DFT results

## Al3PtNb2 (space group Cmmm, No. 65), +1% (001) biaxial strain
PET-OMAD-S (machine-learned potential) results
wavenumber of the lowest-lying optical phonon at the Brillouin zone centre (negative if imaginary): 89.90 cm^-1

## PdPtSn2S8 (space group P-1), +3.6% biaxial strain in the (100) plane, other dimensions held
HSE06+D3(BJ) results
wavenumber of the lowest-lying optical phonon at the Brillouin zone centre (negative if imaginary): 76.33 cm^-1

## Nb2Ni (space group I4/mcm), +1.6% biaxial strain in the (100) plane
r²SCAN results
wavenumber of the lowest-lying optical phonon at the Brillouin zone centre (negative if imaginary): 93.01 cm^-1

## WSn2MgO6 (space group R3, No. 146)
GGA-PBEsol results
wavenumber of the lowest-lying optical phonon at the Brillouin zone centre (negative if imaginary): 48.13 cm^-1

## Sr3MgO (space group Pm-3m)
DFT-LDA results
wavenumber of the lowest-lying optical phonon at the Brillouin zone centre (negative if imaginary): 88.09 cm^-1

## TiNbVBi (space group I4/mmm)
r²SCAN results
wavenumber of the lowest-lying optical phonon at the Brillouin zone centre (negative if imaginary): 74.15 cm^-1

## MgAs2 (space group I4122, No. 98)
DFT-LDA results
wavenumber of the lowest-lying optical phonon at the Brillouin zone centre (negative if imaginary): 75.47 cm^-1

## CuBa2S3 (space group Immm, No. 71)
SevenNet-l3i5 (machine-learned potential) results
wavenumber of the lowest-lying optical phonon at the Brillouin zone centre (negative if imaginary): 49.01 cm^-1